Computed values

| Formula | Space group | System | Method | Remark | Result |
|---|---|---|---|---|---|
| tetragonal CuRhCoMo | I4̄m2, No. 119 | - | DFT-r2SCAN | - | volume 12.7 Å³/atom |
| HfTa2MoC4 | C2/m | - | HSE12+SOC | - | calculated band gap 0.00 eV |
| triclinic Ga₆NP₃As₂ | P1, No. 1 | neutral arsenic vacancy defect (site 1 of 2), 24-site supercell | r2SCAN+D3(BJ) | - | calculated widest gap near the Fermi level 0.244 eV; calculated gap between filled and empty levels 0.000 eV |
| monoclinic Mo₃TaS₄Te₄ | Pm, No. 6 | antimony on the tellurium site (site 3 of 4), sublattice concentration 1/8 | r2SCAN+rVV10 | - | lattice constant a 5.843 Å; lattice constant b 3.346 Å; lattice constant c 13.72 Å; mean distance from the doped site to its 3 nearest neighbours 2.804 Å; change in volume per atom -0.292 % |
| cubic Ga₃RuY | Pm3̄m, No. 221 | - | AM05 | - | density of states within about 0.4 eV of the Fermi level 0.430 states/eV per atom |
| tetragonal GaScY | P4/nmm, No. 129 | - | DFT-HSE06 | - | density of states within about 0.2 eV of the Fermi level 0.760 states/eV per atom |
| monoclinic FeRbSe₂ | C2/c, No. 15 | arsenic on the selenium site, sublattice concentration 1/16 | SCAN0 | doubtful | calculated widest gap near the Fermi level 2.015 eV; calculated gap between filled and empty levels 2.015 eV |
| Mo2GaC MAX phase | P63/mmc | S substituting for C, 1 in 8 | SevenNet-l3i5 (machine-learned potential) | - | substitution energy 0.61 eV |